formula	symmetry	case	functional	remark	result
orthorhombic InGaN₂	Pmc2₁	interstitial H (Hᵢ)	r²SCAN	may include the filling of a band	H–host binding energy for a single guest atom -1.23 eV
orthorhombic MnFe₂Sn₃	Cmmm	interstitial H (Hᵢ)	r²SCAN	-	H–host binding energy for a single guest atom -0.11 eV; ΔV on adding one H atom 0.9 Å³; total magnetic moment of the cell with one extra H atom relative to the pristine cell 0.06 μB; decrease in total magnetic moment on adding one H atom -0.06 μB
LaPd2Au4	I4/mmm	interstitial H	r²SCAN	-	H–host binding energy for a single guest atom -0.30 eV; ΔV on adding one H atom 3.9 Å³; total magnetic moment of the cell with one extra H atom relative to the pristine cell 0.00 μB
Gd2TiO5	Pnma	interstitial H	r²SCAN	-	H–host binding energy for a single guest atom -1.73 eV; ΔV on adding one H atom 4.5 Å³; total magnetic moment of the cell with one extra H atom relative to the pristine cell 0.99 μB
tetragonal HfTaN	P4/nmm	interstitial H (Hᵢ)	r²SCAN	-	H–host binding energy for a single guest atom 0.07 eV; ΔV on adding one H atom 1.8 Å³; total magnetic moment of the cell with one extra H atom relative to the pristine cell 0.00 μB
hexagonal PdBi	P6₃/mmc	interstitial H (Hᵢ)	r²SCAN	-	H–host binding energy for a single guest atom -0.65 eV; ΔV on adding one H atom 7.8 Å³; total magnetic moment of the cell with one extra H atom relative to the pristine cell 0.00 μB
cubic Ta₃Ga₂N	P4₁32	interstitial H (Hᵢ)	r²SCAN	-	H–host binding energy for a single guest atom -1.10 eV; ΔV on adding one H atom 3.4 Å³; total magnetic moment of the cell with one extra H atom relative to the pristine cell 0.00 μB
Sc2Pd21P6	Fm-3m	interstitial H	r²SCAN	-	H–host binding energy for a single guest atom -0.35 eV; ΔV on adding one H atom 3.7 Å³; total magnetic moment of the cell with one extra H atom relative to the pristine cell 0.00 μB
Ni4GeSi3	P21/m	interstitial H	r²SCAN	-	H–host binding energy for a single guest atom -0.95 eV; ΔV on adding one H atom 3.4 Å³; total magnetic moment of the cell with one extra H atom relative to the pristine cell 0.00 μB
tetragonal Al₈Ge	I4/mmm	interstitial H (Hᵢ)	r²SCAN	-	H–host binding energy for a single guest atom -0.68 eV; ΔV on adding one H atom 4.0 Å³; total magnetic moment of the cell with one extra H atom relative to the pristine cell 0.00 μB
orthorhombic Ti₃Nb₁₃	Amm2	interstitial H (Hᵢ)	r²SCAN	-	H–host binding energy for a single guest atom 0.73 eV; ΔV on adding one H atom 2.8 Å³; total magnetic moment of the cell with one extra H atom relative to the pristine cell 0.00 μB
orthorhombic TaW₃	Immm	interstitial H (Hᵢ)	r²SCAN	-	H–host binding energy for a single guest atom -0.33 eV; ΔV on adding one H atom 3.0 Å³; total magnetic moment of the cell with one extra H atom relative to the pristine cell 0.00 μB
rhombohedral ZrTiN₂	R-3m	interstitial H (Hᵢ)	r²SCAN	-	H–host binding energy for a single guest atom -1.73 eV; ΔV on adding one H atom 2.8 Å³; total magnetic moment of the cell with one extra H atom relative to the pristine cell 0.00 μB
CaCl2-type platinum dioxide	-	interstitial H (Hᵢ)	r²SCAN	may include the filling of a band, with a doubt in its output	H–host binding energy for a single guest atom 0.07 eV
orthorhombic LaZn₃Ge	Cmcm	interstitial H (Hᵢ)	r²SCAN	-	H–host binding energy for a single guest atom -0.19 eV; ΔV on adding one H atom 3.4 Å³; total magnetic moment of the cell with one extra H atom relative to the pristine cell 0.00 μB
tetragonal BaAgIn₂Sn	I4mm	interstitial H (Hᵢ)	r²SCAN	-	H–host binding energy for a single guest atom -0.44 eV; ΔV on adding one H atom 6.1 Å³; total magnetic moment of the cell with one extra H atom relative to the pristine cell 0.00 μB
monoclinic MoAl₄	Cm	interstitial H (Hᵢ)	r²SCAN	-	H–host binding energy for a single guest atom 0.21 eV; ΔV on adding one H atom 2.0 Å³; total magnetic moment of the cell with one extra H atom relative to the pristine cell 0.00 μB
Mn3Sn2Ge	P6/mmm	interstitial H	r²SCAN	-	H–host binding energy for a single guest atom -0.37 eV; ΔV on adding one H atom 1.4 Å³; total magnetic moment of the cell with one extra H atom relative to the pristine cell 0.65 μB; decrease in total magnetic moment on adding one H atom -0.65 μB
orthorhombic HfVP	Pnma	interstitial H (Hᵢ)	r²SCAN	in a cell of 24 atoms	H–host binding energy for a single guest atom -0.21 eV; ΔV on adding one H atom 2.3 Å³
cubic Zr₃Zn₂O	P4₁32	interstitial H (Hᵢ)	r²SCAN	-	H–host binding energy for a single guest atom 0.41 eV; ΔV on adding one H atom 3.4 Å³; total magnetic moment of the cell with one extra H atom relative to the pristine cell -0.30 μB
rhombohedral IrO₃ (iridium trioxide)	R-3c	interstitial H (Hᵢ)	GGA-PBEsol	-	H–host binding energy for a single guest atom 1.76 eV; ΔV on adding one H atom 1.8 Å³; total magnetic moment of the cell with one extra H atom relative to the pristine cell 0.00 μB
CoAl5	I4/mcm	interstitial H	r²SCAN	-	H–host binding energy for a single guest atom -0.41 eV; ΔV on adding one H atom 1.8 Å³; total magnetic moment of the cell with one extra H atom relative to the pristine cell 0.00 μB
hexagonal Co₁₃Pt₃	P-6m2	interstitial H (Hᵢ)	r²SCAN	-	H–host binding energy for a single guest atom -0.25 eV; ΔV on adding one H atom 1.4 Å³; total magnetic moment of the cell with one extra H atom relative to the pristine cell -0.32 μB; decrease in total magnetic moment on adding one H atom 0.32 μB
rhombohedral Hf₅CN₄	R-3m	interstitial H (Hᵢ)	r²SCAN	-	H–host binding energy for a single guest atom -1.38 eV; ΔV on adding one H atom 3.4 Å³; total magnetic moment of the cell with one extra H atom relative to the pristine cell 0.00 μB